Within r2SCAN on r2SCAN+rVV10 geometries, an O atom (in C3H7O2Si; bonded to C; accepting 2 H bonds from O) of the adsorbed product of the step O-SiMe2(NMe2)* + HCOOH → O-SiMe2(O2CH)* + HNMe2 (earlier: SiMe2(NMe2)2 binds at O-H and loses NMe2 as HNMe2) on α-cristobalite SiO2(101) with 4.9 Q³ silanols/nm² (coverage = 0.61/nm2) (remark: the product may have lower forms) is found to have a Q_Bader of O (ground state) of -1.22 e, a Q_Bader of O (final state, incl. core-hole charge) of -0.69 e and a Bader electrons gained by the adsorbate upon core-hole creation (overestimates the charge transfer) of 0.09.

Within r2SCAN, Sn_Ga–Li_Zn in InGaZnO4 (indium gallium zinc oxide) (space group P2/m) (0 charge state, Ga and Zn arranged in ordered rows) is found to have a QTAIM charge of a single O atom 1.3 Å away from the defect centre of -1.31 e, a QTAIM charge of a single O atom 1.5 Å away from the defect centre of -1.30 e, a QTAIM charge of a single O atom 2.6 Å away from the defect centre of -1.32 e, an O Bader charge averaged over 2 atoms located 2.8 Å from the center of the defect of -1.31 e, a QTAIM charge of a single Ga atom 2.8 Å away from the defect centre of 1.92 e and a QTAIM charge of a single Ga atom 2.9 Å away from the defect centre of 1.93 e.

Within r2SCAN on r2SCAN+rVV10 geometries, an O atom (in C2F3O2; bonded to C; accepting an H bond from O) of the adsorbed product of the step OH* + CF3COOH → O2CCF3* + H2O on hydroxyl-covered (0001) face of alpha-Al2O3 bearing 15.3 bridged OH groups per square nanometre (coverage = 0.73/nm2) (remark: the product may have lower forms) is found to have a Q_Bader of O (ground state) of -1.17 e.

Within r2SCAN, an O atom (bonded to 2 Si at 1.61 to 1.63 Å with an angle of 146°; 5.3 Å into the amorphous SiO2 from the electrode's outer plane) in a stack of TaN(001)/a-SiO2/TaN(001) stack with 4.0 extra O atoms per nm² (remark: one small model of the interface) is found to have a topological (Bader) charge of O in the ground state of -1.68 e and a number of electrons gained by the core-ionized atom in bands within ~1 eV of E_F of 0.00.

Within r2SCAN, an extra O atom in amorphous W4N (in one cell, at the most stable site, with nearby atoms W 2.01, W 2.02, W 2.07, W 2.10 Å away) (remark: a learned potential made the glass) is found to have a partial charge on oxygen from Bader analysis of -1.23 e, an approximate partial atomic volume of oxygen of 6.3 Å³ and a Δr_max over all host atoms (found for W) of 0.33 Å.

The point defect W_Sn in rutile SnO2 (charge +2, atom: O with 1 W at 1.93 Å and 2 Sn at 2.17 to 2.18 Å, 1.9 Å from the defect) was studied in r2SCAN, where its QTAIM atomic charge of O in the ground state equals -1.19 e and its change in O Bader charge relative to the perfect crystal equals 0.10 e.

Within r2SCAN, the point defect H_i in monoclinic HfO2 (space group P21/c) (defect charge of -1) is found to have an O Bader charge averaged over 2 atoms located 2.7 Å from the center of the defect of -1.35 e, a QTAIM charge of a single O atom 2.8 Å away from the defect centre of -1.30 e, a QTAIM charge of a single Hf atom 3.1 Å away from the defect centre of 2.64 e, a Hf Bader charge averaged over 2 atoms located 3.2 Å from the center of the defect of 2.65 e, a QTAIM charge of a single O atom 3.6 Å away from the defect centre of -1.29 e and a QTAIM charge of a single O atom 3.9 Å away from the defect centre of -1.35 e.

Within r2SCAN on r2SCAN+rVV10 geometries, a surface O atom (bonded to 3 Mo, and to Ga of the adsorbate; 0.1 Å above the adsorbate-free surface's top heavy atom) beside intact adsorbed GaEt3 on O(2×1)/Mo(110) with threefold-hollow adsorption at θ_O = 0.5 (coverage = 0.89/nm2) (remark: at best metastable, as a reacted form is lower) is found to have a Q_Bader of O (ground state) of -1.17 e and a Q_Bader of O (final state, incl. core-hole charge) of -0.80 e.

O_i–O_i in Ge-I (at the measured lattice, charge 0, atom: O with 2 Ge at 1.79 to 1.81 Å, part of the defect) was studied in r2SCAN, where its QTAIM atomic charge of O in the ground state equals -1.20 e.

Within r2SCAN, O_i–Zr_In in bixbyite In2O3 (charge +1, on the In site with 6 O at 2.13 to 2.23 Å, atom: O with 1 O at 1.48 Å, 1 Zr at 2.09 Å and 1 In at 2.13 Å, part of the defect) is found to have a QTAIM atomic charge of O in the ground state of -0.68 e and a change in O Bader charge relative to the perfect crystal of 0.61 e.

An O atom (bonded to C, and to Cu of the surface; accepting an H bond from O) of intact adsorbed acetylacetone (enol) on bare Cu(111) (coverage 1.14 per nm²) was studied in r2SCAN on r2SCAN+rVV10 geometries, where its Q_Bader of O (ground state) equals -1.21 e, its Q_Bader of O (final state, incl. core-hole charge) equals -0.77 e and its Bader electrons gained by the adsorbate upon core-hole creation (overestimates the charge transfer) equals 0.73.

Interstitial oxygen (O_i) diffusion in Ni2Si (nickel silicide) (space group Pnma) (at the highest-energy transition state for diffusion along [010], O coordinated by 1 Si and 2 Ni) was studied in r2SCAN, where its q_Bader(O) equals -1.38 e and its V_Bader(O) equals 8.8 Å³.

An O atom (bonded to 3 Ir of the surface) of reacted O3 (split into O2 (on Ir) and O (on Ir)) on Ir(111), with a quarter layer of O in fcc hollows (2×2) (coverage 0.98 per nm²) was studied in r2SCAN on r2SCAN+rVV10 geometries (remark: other products may be lower), where its Q_Bader of O (ground state) equals -0.74 e, its Q_Bader of O (final state, incl. core-hole charge) equals -0.60 e and its Bader electrons gained by the adsorbate upon core-hole creation (overestimates the charge transfer) equals 0.87.

Zn_i–S_O in zincite (ZnO) (charge +2, atom: O with 5 Zn at 2.01 to 2.13 Å, 2.0 Å from the defect) was studied in r2SCAN, where its QTAIM atomic charge of O in the ground state equals -1.28 e and its change in O Bader charge relative to the perfect crystal equals -0.01 e.

Within r2SCAN, H_i–N_O in monoclinic ZrO2 (space group P21/c) (+2 charge state, on the oxygen site with 3 zirconium neighbors between 2.05 and 2.16 Å) is found to have a QTAIM charge of a single O atom 1.7 Å away from the defect centre of -0.91 e, a QTAIM charge of a single O atom 2.4 Å away from the defect centre of -1.30 e, a Zr Bader charge averaged over 2 atoms located 2.4 Å from the center of the defect of 2.62 e, an O Bader charge averaged over 2 atoms located 2.7 Å from the center of the defect of -1.36 e, a QTAIM charge of a single Zr atom 2.8 Å away from the defect centre of 2.66 e and an O Bader charge averaged over 2 atoms located 2.8 Å from the center of the defect of -1.37 e.

Within r2SCAN, F on O's site next to interstitial H in cubic Y2O3 (space group Ia-3) (charge 0) is found to have an O Bader charge averaged over 2 atoms located 5.6 Å from the center of the defect of -1.46 e and a QTAIM charge of a single O atom 6.0 Å away from the defect centre of -1.46 e.

Within r2SCAN on r2SCAN+rVV10 geometries, an O atom (in C2H4O; bonded to C, and to Si of the surface) of reacted MeCHO (inserted into a surface Si-Si bond) on Si(100)-(2×1), with one OH and one H on each dimer, and every OH on the same side of the row (coverage 0.85 per nm²) (remark: other products may be lower) is found to have a Q_Bader of O (ground state) of -1.40 e, a Q_Bader of O (final state, incl. core-hole charge) of -0.82 e and a Bader electrons gained by the adsorbate upon core-hole creation (overestimates the charge transfer) of 0.32.

Within r2SCAN on r2SCAN+rVV10 geometries, an O atom (in CO; bonded to C) of reacted W(CO)6 (split into C5O5W (on Co) and CO (on Co)) on clean Co(0001) surface (coverage = 1.19/nm2) (remark: other products may be lower) is found to have a Q_Bader of O (ground state) of -1.14 e, a Q_Bader of O (final state, incl. core-hole charge) of -0.72 e and a Bader electrons gained by the adsorbate upon core-hole creation (overestimates the charge transfer) of 1.03.

Within r2SCAN on r2SCAN+rVV10 geometries, an O atom (in C5MoO5; bonded to C, and to 2 W of the surface) of the adsorbed product of the step Mo(CO)6 → Mo(CO)5* + CO* on clean W(110) surface (coverage = 0.88/nm2) (remark: the product may have lower forms) is found to have a Q_Bader of O (ground state) of -1.12 e, a Q_Bader of O (final state, incl. core-hole charge) of -0.74 e and a Bader electrons gained by the adsorbate upon core-hole creation (overestimates the charge transfer) of 0.79.